Simulation summary

With DD-r²SCANH with spin-orbit coupling, we obtain for orthorhombic InLaO<sub>3</sub> a DD-r2SCANH minimum direct gap minus fundamental gap of 0.00 eV.

With r²SCAN+rVV10, we obtain for Bi<sub>2</sub>Cs<sub>3</sub>Cl<sub>9</sub> (R3m, #160) a density ρ of 4.18 g/cm^3, an energy relative to the most stable decomposition products of 7 meV/atom and a cohesive energy of 3.16 eV atom⁻¹. Measurements on Bi2Cs3Cl9 (Pnma) find a density of 3.848 g/cm³ (298 K).

Calculations on Ba2CaWO6 (R-3) with DFT-r2SCAN yield a magnetization M of 0.00 μ_B/atom.

Calculations on BeRb<sub>2</sub>Cl<sub>4</sub> (P2<sub>1</sub>/m, #11) with DFT-PBE yield a magnetization M of 0.00 μ_B/atom.

Calculations on SnZr<sub>3</sub>Hf<sub>2</sub>Sb<sub>3</sub> (Cmcm, #63) with DFT-r2SCAN yield a density ρ of 9.35 g/cm^3, a cohesive energy of 5.18 eV atom⁻¹ and an electronic DOS g(E<sub>F</sub>) of 0.57 per eV per atom.

Calculations on BeIr<sub>2</sub>Si (Fm-3m, #225) with DFT (LDA) yield a density ρ of 15.14 g/cm^3 and an electronic DOS g(E<sub>F</sub>) of 0.29 per eV per atom.

With DFT-r2SCAN, we obtain for AlSiP3 (Pnma) a formation enthalpy of -0.32 eV atom⁻¹.

Calculations on Co<sub>4</sub>ZrSi<sub>2</sub> (P4<sub>2</sub>/mnm, #136) with DFT-r2SCAN yield a density ρ of 7.19 g/cm^3, an energy relative to the most stable decomposition products of 53 meV/atom, a cohesive energy of 5.33 eV atom⁻¹ and an electronic DOS g(E<sub>F</sub>) of 0.71 per eV per atom.